Calculated properties

crystal, space group, system, theory, remark, result
fluorinated m-HfO2(001) with 7.6 bridging F/nm², -, "Cl atom (bonded to Al) of intact adsorbed AlCl3, surface coverage 0.95 nm⁻²", r2SCAN ΔSCF on r2SCAN+rVV10 geometries, "its lab check passed, but had no case like this; one of several forms of this termination; the surface is metastable, as it has a lower form", binding energy E_b of the chlorine 2p3/2 level with respect to the vacuum level of the surface without adsorbates (calibrated to one measured line) 204.43 eV
the gas-phase ligand exchange Ga(C2H5)(CH3)2 + Zn(C2H5)2 → Ga(C2H5)2(CH3) + Zn(C2H5)(CH3), -, -, ωB97M-V//ωB97X-D3(BJ), not checked against measurements, "enthalpy change of the reaction at 298 K -6.3 kJ/mol; reaction Gibbs free energy (T = 100 °C, p = 1 bar) -4.6 kJ/mol; reaction Gibbs free energy (T = 200 °C, p = 1 bar) -4.1 kJ/mol; reaction Gibbs free energy (T = 300 °C, p = 1 bar) -3.7 kJ/mol; reaction Gibbs free energy (T = 400 °C, p = 1 bar) -3.3 kJ/mol"
zinc-blende SiGe, F-43m, "C on Si's site next to a vacancy of Ge, an ordered alloy, net spin 0 μB at charge 0 and 1 μB at charge -1", r²SCAN, the same atoms are lower as another defect; the spin is unsure; may be a broken-symmetry spin state; from an extrapolated curve; such values missed their lab check, "Franck–Condon relaxation energy in charge state 0 after a vertical transition from charge state -1 0.20 eV; Huang–Rhys factor on the q = 0 potential energy surface, starting from the q = -1 structure 17; Franck–Condon relaxation energy in charge state -1 after a vertical transition from charge state 0 0.30 eV; Huang–Rhys factor on the q = -1 potential energy surface, starting from the q = 0 structure 20"
alpha-Al2O3, R-3c, "substitutional Ni on the Al site, spin state with total moment 1 μB for defect charge 0 and 2 μB for defect charge -1", DD-r2SCAN, a lower electronic state was found; such values missed their lab check, "vertical photoluminescence energy for electron capture at charge 0 6.08 eV; vertical absorption energy for exciting an electron from the defect at charge -1 to the conduction band 8.85 eV; vertical optical emission energy, defect to valence band, charge -1 before capture 1.30 eV; vertical photoionization energy for hole emission from charge state 0 4.07 eV"
gaseous SnMe3(iPr), -, name: isopropyltrimethyltin, binary-encounter-Bethe (BEB) theory on G0W0 levels//ωB97X-D3(BJ), not checked against measurements, Maxwellian electron-impact ionization rate coefficient at T_e = 2 eV 6.3e-16 m³/s; Maxwellian electron-impact ionization rate coefficient at T_e = 3 eV 5.1e-15 m³/s; Maxwellian electron-impact ionization rate coefficient at T_e = 5 eV 3.3e-14 m³/s; Maxwellian electron-impact ionization rate coefficient at T_e = 10 eV 1.7e-13 m³/s
Sn at the Σ7 (0001) twist grain boundary in hcp Ru, -, solute concentration at the boundary of 1 atom/1.33 nm², r²SCAN, only its sign was checked against measurements, "Δ(2γ_int) per solute atom in the Rice-Wang model, solute at its most stable site on either fracture surface (negative = embrittling) -1.81 eV; areal change in separation energy caused by the solute, for the most favorable site on either fracture surface -0.22 J/m²"
"GaN(10-10), with one NH2 on each top Ga and one H on each top N", -, "etch step *Ga + *NH + HF(g) + NH3(g) → *Ga-F + *NH-H + NH3(g) (HF splitting its H-F bond over Ga and NH, with NH3 as the proton's relay), 0.99 nm² cell", rev-vdW-DF2//r2SCAN+rVV10, not checked against measurements, total adsorption energy of the two co-adsorbed reactants (negative for exothermic adsorption) -1.06 eV
"amorphous multicomponent oxide with In, Ga and Zn cations in a mole ratio of 1:1:4", -, "O atom (bonded to 2 In and 2 Zn; 3.45 Å from the defect) at an O vacancy holding one H (charge +1; as H on metal; the missing O was bonded to 1 In and 3 Zn; nearest metals Zn at 1.8 Å, Zn at 1.8 Å, Zn at 2.0 Å, In at 2.4 Å and Ga at 3.6 Å)", HSE06 on r2SCAN geometries, "such values missed their lab check; a learned potential made the glass; the sign means little, as η is near 1", ¹⁷O quadrupolar coupling constant C_Q -2.82 MHz
ZrSiO4, I41/amd, "Al on Si's site next to P on Si's site, charge +1, spin 1/2, about Cs symmetry, nucleus: Zr with 8 O at 2.07 to 2.30 Å, 2.23 Å from the atom with the most spin", PBEsol on HSE06 geometries, the isotropic part is numerically unsure by about 3 MHz; the isotropic part lacks core polarization, isotropic hyperfine parameter a for zirconium-91 5.85 MHz
amorphous In-Zn oxide (In:Zn = 5:1), -, "O atom (bonded to 1 In and 3 Zn; 3.05 Å from the defect) at interstitial H (charge +1; as a hydroxyl; nearest metals Zn at 2.4 Å, In at 2.6 Å, In at 2.7 Å, In at 2.8 Å and Zn at 2.8 Å)", HSE06 on r2SCAN geometries, such values missed their lab check; a learned potential made the glass, ¹⁷O quadrupolar coupling constant C_Q -0.80 MHz
beta-Ga2O3, C2/m, "Ti–Ge defect pair (Ti_Ga–Ge_Ga), charge +1, spin 1/2, on the Ga site with 4 O at a mean 1.84 Å and the Ga site with 6 O at a mean 2.00 Å, about C1 symmetry, nucleus: Ga with 4 O at 1.82 to 1.88 Å, 3.32 Å from the atom with the most spin", PBEsol on HSE06 geometries, -, nuclear quadrupole coupling constant (NQCC) of gallium-69 23.6 MHz; spin density integrated over the atom's Voronoi cell 0.003 electrons
4H-SiC, -, "C–Sc defect pair (C_i–Sc_Si), lowest-energy configuration for each charge state", DD-r2SCAN, not checked against measurements, "relaxation volume ΔV_rel of the 0 charge state 19.6 Å3; slope of the defect formation energy versus biaxial strain in the (001) plane (tensile positive) for charge state 0 -737 meV/%; lowest slope of formation energy vs. tensile strain among defect orientations, uniaxial stress along [100], charge 0 -343 meV/%; maximum ∂E_form/∂ε over orientations, uniaxial tension along [100] with lateral relaxation, charge state 0 -196 meV/%"